beta-Ga$_2$O$_3$, Zr$_\text{Ga}$-V$_\text{Ga}$ complex, on the Ga site with 4 O neighbours at a mean 1.84 Å and the Ga site with 6 O neighbours at a mean 2.00 Å, net spin 1 μB at charge -1 and 0 μB at charge -2, in a metastable form at charge -1 and -2 by DD-r²SCAN (remark: one charge is never the lowest (negative U); such barriers missed their lab check, and real ones can be far lower) -> classical capture barrier from the configuration-coordinate curves (electron capture at charge -1) 0.29 eV, Marcus capture barrier (electron capture at charge -1) 0.29 eV